Simulation summary

Calculations on a 2-atom W cluster on bare C54-TiSi2(001) (lowest form found, unreacted with the surface) with r2SCAN+rVV10 (remark: this method missed its lab check; rests on an intact structure that is metastable against reacting with the surface; the thin slab distorts; the surface is metastable, as it has a lower form) yield an energy gain per atom on clustering of isolated adatoms (positive if clustering is favourable) of 0.67 eV, an energy to remove one atom from the cluster as an isolated adatom of 1.34 eV, an energy per atom relative to the bulk metal of 2.60 eV and a per-atom atomization energy of the supported cluster, to free atoms and the bare surface of 5.75 eV.
With r2SCAN+rVV10//rev-vdW-DF2, we obtain for AlH(CH3)2* on Al3Ti(110) (Al-terminated) with 10.0 Cl per nm² pre-adsorbed (1.4 nm² cell) (remark: the same calculation in rev-vdW-DF2 missed its lab check on clean surfaces; the surface itself rearranges; an adsorbed state may be short-lived; the layer has a lower arrangement that the search missed; may include a further rebuilding of the surface) an adsorption energy E_ads (negative = bound) of -1.43 eV.
With HSE, we obtain for In_P near the Al2O3/InP(001) interface with In termination of the InP (4.7 Å into the InP from interface 2, the lower cation-terminated (001) face of InP against Al2O3, at a site bonded to 4 In) (remark: one site in one model) a total spin moment in charge state +2 of 0.00 Bohr magnetons, an In–P bond length, the shortest bond of the In atom, in charge state +2 of 2.684 Å and an IAO charge of the In atom, charge state +2 of 0.06 e.
Calculations on an Ir-for-W substitution in O3W (P21/c) with HSE yield a nearest-neighbour Ir–O distance, charge state +3 of 1.72 Å, an iridium displacement from the lattice site in the +3 charge state of 0.18 Å, a nearest-neighbour Ir–O distance, charge state +2 of 1.76 Å, an iridium displacement from the lattice site in the +2 charge state of 0.19 Å, a nearest-neighbour Ir–O distance, charge state +1 of 1.75 Å and an iridium displacement from the lattice site in the +1 charge state of 0.17 Å.
Calculations on W on In's site next to a vacancy of In in bixbyite In2O3 (Ia-3) (charge +1, spin 1/2, on the In site with 6 O at a mean 2.18 Å and the In site with 6 O at a mean 2.19 Å, about C1 symmetry, nucleus: In with 6 O at 2.07 to 2.30 Å, 2.3 Å from the atom with the most spin) with DD-PBE0 on HSE06 geometries (remark: this charge is never the stable one; the isotropic part lacks core polarization) yield a ¹¹⁵In isotropic hyperfine constant of -146 MHz and a ¹¹⁵In dipolar hyperfine coupling T (A∥ = A_iso + 2T) of -1.89 MHz.
Calculations on an ordered monolayer of the thiol C12H23F3S (R-SH → RS* + ½ H2, R = 12,12,12-trifluorododecyl) on (111) face of bare aluminum (4.15 molecules per nm², 2 per cell) with rev-vdW-DF2 (remark: this kind of calculation missed its lab check; such tilts were far too large) yield an average tail tilt angle from the surface normal of 41 °.
Calculations on a Ga atom (with a share of the trapped electrons; neighbours O at 1.88, 1.89 and 1.97 Å; nearest metal Zn at 2.33 Å; 3.94 Å from the defect) at interstitial H (charge -1; as a hydroxyl; nearest metals Zn at 2.4 Å, Ga at 2.5 Å, Zn at 2.6 Å, Ga at 2.6 Å and In at 3.1 Å) in amorphous In-Ga-Zn oxide (In:Ga:Zn = 1:4:1) with LAK on r2SCAN geometries (remark: such values missed their lab check; a learned potential made the glass; metals trap two of the electrons, and in HSE06 such forms are almost never as stable as charge +1; includes a lasting rearrangement of the glass) yield a ⁷¹Ga quadrupolar coupling constant C_Q of -30.9 MHz and a quadrupolar asymmetry of 0.37.
With RPBE//r2SCAN+rVV10, we obtain for the reaction O-TiBr3* + H2O → O-TiBr2(OH)* + HBr (co-reactant's ligand exchange; following O-H* + TiBr4 → O-TiBr3* + HBr; the grafted Ti is bonded to one O of the surface) on OH-terminated α-cristobalite SiO2(101) with 4.9 OH nm⁻² as single silanols (1.63 nm² cell) (remark: r2SCAN+rVV10 missed its lab check on barriers) an activation energy from the adsorbed state of 0.80 eV, a transition-state energy relative to the separated reactants of 0.50 eV, an activation barrier for the reverse reaction, starting from the adsorbed products of 0.37 eV and a largest energy rise from any state to any later state along the reaction coordinate, including product desorption of 0.80 eV.
With PBEsol on HSE06 geometries, we obtain for a Rh-for-Si substitution in 4H-CSi (4H polytype, charge 0, spin 1/2, on the hexagonal site of Si, about Cs symmetry, nucleus: Si with 4 C at 1.84 to 1.89 Å, 3.12 Å from the atom with the most spin, mean of 2 alike) a site spin magnetisation (Voronoi-cell integration) of 0.013 electrons.
With HSE06-D3(BJ)//r2SCAN+rVV10, we obtain for the etch step (*F)(*O)2(*OH)GaF2 → the surface without it + GaF3(g) (GaF3 leaving; once the site has reacted with 3 HF) on adsorbate-free β-Ga2O3(010) (1.37 nm² cell) (remark: not checked against measurements; it's only for a move to another site; the saddle may be that of another motion; the surface is metastable, as it has a lower form) an activation energy of 1.86 eV and an E_a,rev (from adsorbed products) of 1.12 eV.
Calculations on F interstitial near the amorphous HfO2/amorphous InGaZn4O7 interface (1.9 Å into the amorphous HfO2 from interface 1, bonded to 3 Hf at charge +1, bonded to 4 Hf at charge -1) with TASK (remark: one site in one model; shallow levels aren't counted; includes a wider rearrangement of the stack; the defect moves or rebonds away from this site) yield a stable charge state at the a-InGaZn4O7 VBM of 1 e and a stable defect charge for the Fermi level at the bottom of the conduction band of amorphous InGaZn4O7 of -1 e.
Calculations on intact adsorbed aniline on clean (111) surface of palladium (coverage 0.95 per nm²) with r2SCAN on r2SCAN+rVV10 geometries yield a post-adsorption work function φ of 4.15 eV.
With r2SCAN with semicore states, we obtain for a Ga atom (bonded to 5 O at 1.86 to 2.10 Å) in amorphous In-Ga-Zn oxide (In:Ga:Zn = 1:3:2) (defect-free, quenched sample 6) (remark: such values missed their lab check; a learned potential made the glass) a ⁷¹Ga quadrupolar coupling constant C_Q of -18.2 MHz.
Calculations on a Cr-for-Si substitution in N2OSi2 (Cmc21) (charge -1, spin 3/2, about C1 symmetry, nucleus: Cr with 1 O at 1.84 Å and 3 N at 1.91 to 1.92 Å, part of the defect and with the most spin) with HSE (remark: not checked against measurements) yield a ⁵³Cr quadrupole coupling constant of 33.1 MHz and a η_EFG of 0.68.
Calculations on Hf(cyclo[C(CH2)CHCHCHCH])(CH3O)(MeCp)(CH3) adsorbed on Si-terminated HfSi(210) (axes b < c < a) with optB88-vdW//rev-vdW-DF2 (remark: the same calculation in rev-vdW-DF2 missed its lab check; an adsorbate's ring lies on the surface, and has nearly left its metal) yield a formation energy referenced to solid Hf and gas-phase CH4, H2O and H2 of 9.31 eV.
With r²SCAN, we obtain for t-Hf0.5Zr0.5O2 (space group P42/nmc) with 6.25% of the anion sites occupied by Se (stress-free, one quasi-random Hf16Zr16O60Se4 cell) (remark: not checked against measurements; the tetragonal cell is distorted, and is tetragonal only on average) a shortest lattice parameter of the pseudocubic cell of 5.167 Å, an intermediate pseudocubic lattice parameter of 5.199 Å and a largest of the three pseudocubic cell lengths of 5.412 Å.
Calculations on gaseous HfF2(OH) (name: difluoro(hydroxo)hafnium) with binary-encounter-Bethe (BEB) theory on G0W0 levels//ωB97X-D3(BJ) (remark: not checked against measurements) yield a total EI cross section (8 eV) of 0.0660 Å², a total EI cross section (10 eV) of 0.383 Å², a total EI cross section (12 eV) of 0.660 Å², a total EI cross section (15 eV) of 1.23 Å², a total EI cross section (20 eV) of 2.91 Å² and a total EI cross section (30 eV) of 5.36 Å².
Calculations on the cleavage of HCOOH* into COOH* and H* on the (0001) face of ruthenium predosed with 3.1 Me-amd per square nanometre (1.59 nm² cell, Me-amd: N,N'-dimethylacetamidinate) with harmonic transition-state theory on RPBE//rev-vdW-DF2 (remark: the reactant is unbound in this method, so this means little) yield a log10(k_f/s⁻¹) at 200 °C of 3.6, a log10(k_f/s⁻¹) at 300 °C of 5.0 and a log10(k_f/s⁻¹) at 400 °C of 6.0.
Calculations on a-Al3V (melt-quenched, begun with parallel moments, atoms at rest, two spin channels in parallel) with LDA + Kubo-Greenwood on PBEsol geometries (remark: the same calculation in PBEsol missed its lab check on glasses; spin mixing could raise it; a learned potential made the glass) yield a zero-temperature resistivity of 167 μΩ cm.
With r²SCAN, we obtain for an O atom (bonded to 1 In and 3 Zn; 2.53 Å from the defect) at an O vacancy (charge +2; the missing O was bonded to 1 In and 3 Zn; nearest metals Zn at 2.2 Å, Zn at 2.2 Å, Zn at 2.3 Å, In at 2.4 Å and Zn at 3.0 Å) in amorphous phase of In-Ga-Zn-O with 1:3:6 cation stoichiometry (remark: not checked against measurements; a learned potential made the glass; includes a lasting rearrangement of the glass; without the cell's charged background, about 0.2 eV higher per unit of positive charge; with the core hole its sign may differ) an O 1s binding energy shift in the initial-state approximation, relative to the O mean in the pristine film of 0.41 eV and an O 1s binding energy shift in the initial-state approximation, relative to the same atom without the defect of 0.69 eV.
With HSE, we obtain for the complex formed by Co in an interstitial position and a substitutional In atom in c-Si (charge 0, spin 1, about C3v symmetry, nucleus: Si with 4 Si at 2.36 to 2.39 Å and 1 Co at 2.73 Å, 2.73 Å from the atom with the most spin, mean of 3 alike) (remark: the isotropic part lacks core polarization) a ²⁹Si isotropic hyperfine coupling constant of -7.75 MHz and a ²⁹Si anisotropic hyperfine parameter b (with A∥ = a + 2b) of 0.59 MHz.
With HSE, we obtain for an O vacancy with added H and F near the interface of amorphous Al2O3 on β-Ga2O3(-201) (1.1 Å into the β-Ga2O3 from interface 1) (remark: one site in one model; its depth differs with its charge) a total spin moment in charge state +2 of 0.00 Bohr magnetons.
With r2SCAN+rVV10, we obtain for the reaction Si-O + HBr → Si-Br + H-O of one molecule with one Si-O bond in amorphous SiOC (9 at.% C, no H, modeled as Si42C10O64) (at one 1.66 Å bond picked as typical, with the attacked Si bonded to 3 O and 1 C, and the leaving O to 2 Si at an angle of 129° to the bond) (remark: the glass is a bond-switching model) a ZPVE contribution to the reactant-complex energy (w.r.t. the infinitely separated molecule and glass) of 0.04 eV.
With r²SCAN, we obtain for one extra Cu atom in amorphous SiC:H containing 42% H (charge +1, mean over cells) (remark: not checked against measurements; the glass is a bond-switching model) an E_m for migration 10 Å away from the lowest-energy site of 1.41 eV.
With r2SCAN+rVV10, we obtain for the reaction Sr(acnac)2* → Sr vacancy + Sr(acnac)2(g) (acnac = 4-iminopent-2-en-2-olate) at a top Sr atom (originally bonded to 7 F) on SrF2(111) (1.29 nm² cell) (remark: not checked against measurements) a desorption energy of the etching product of 5.02 eV.
Calculations on the complex formed by an O vacancy and a Si-for-Hf substitution in monoclinic HfO2 (P21/c) (on the O site with 3 Hf neighbours at a mean 2.08 Å, net spin 0 μB at charge 0 and 1 μB at charge -1) with DD-r2SCAN + one-dimensional multiphonon theory with HSE06 coupling (remark: one vibration describes it poorly; the carrier changes its orbital on the way; from an extrapolated curve; near or past the s-wave limit, so it only shows fast capture; such values missed their lab check badly, and real capture can be far faster) yield a direct MPE electron capture cross section at 300 K (initial charge 0) of 6.1e-14 cm².
Calculations on ZnTe (F-43m) with Al replacing 1.56% of the Zn atoms (2.8×10²⁰ cm⁻³) (periodic array of neutral dopants, at the undoped r2SCAN+rVV10 lattice, no spin-orbit coupling) with r²SCAN (remark: not checked against measurements) yield a scattering potential of the dopant for conduction electrons (product of cell volume and r.m.s. matrix element, wave vector change 0.90 Å⁻¹, 0.42 eV from the band edge) of 130 eV Å³.
With HSE06 ΔSCF, we obtain for a Ga atom (bonded to 3 N at 1.94 Å; 2.0 Å from the defect's centre; 6.1 Å into the Al0.25Ga0.75N from the interface at the N face (000-1) of GaN) at an N vacancy (charge +1; 6.1 Å into the Al0.25Ga0.75N from the interface at the Ga face (0001) of GaN) in a stack of Al0.25Ga0.75N/GaN(0001) with the Al0.25Ga0.75N coherently strained to the substrate (remark: atoms' shifts narrowly missed their lab check; one small model of the interface; the alloy is an ordered stand-in) an E_B(Ga 2p, with defect) − E_B(Ga 2p, same atom without defect) of 0.56 eV.
With r2SCAN molecular dynamics, we obtain for the recoil ejection of Br from the surface of amorphous InGaZnO4 loaded with 6.0 nm⁻² HBr, starting from the bare surface (kick along the outward normal to the Br atom, which has 1 Br-Zn bond to the surface and is outermost, 1.16 nm² cell at 0 K, one trajectory after a recoil of 4.982 eV) (remark: a learned potential made the glass) an elevation of Br relative to its starting height at an elapsed time of 14.8 fs of 0.50 Å, an elevation of Br relative to its starting height at an elapsed time of 31.3 fs of 1.00 Å, an elevation of Br relative to its starting height at an elapsed time of 50.8 fs of 1.52 Å, an elevation of Br relative to its starting height at an elapsed time of 73.3 fs of 2.02 Å, an elevation of Br relative to its starting height at an elapsed time of 100.3 fs of 2.52 Å and an elevation of Br relative to its starting height at an elapsed time of 131.8 fs of 3.01 Å.
Calculations on O diffusing interstitially in NZr (Fm-3m) with PBEsol on rescaled r2SCAN geometries (remark: not checked against measurements) yield a classical energy barrier to three-dimensional migration (no ZPE) of 2.43 eV and a ZPE-corrected 3D migration barrier (ZPE from r2SCAN) of 2.39 eV.
With HISS, we obtain for a C-for-Al substitution in α-Al2O3 (net spin 1 μB at charge -2 and 2 μB at charge -3) (remark: one charge is never the lowest (negative U); the spin is unsure) a ΔQ (-2/-3) of 2.25 amu^½ Å and a ΔR_max between charge states -2 and -3 of 0.36 Å.
With PBEsol on r2SCAN geometries, we obtain for Ag diffusing by the vacancy mechanism in CNb (Fm-3m) (on Nb's site, paired with a vacancy of Nb) (remark: the same calculation in r2SCAN missed its lab check; the ideal crystal is unstable in this method; an upper bound) a Q at fixed vacancy concentration of 3.12 eV.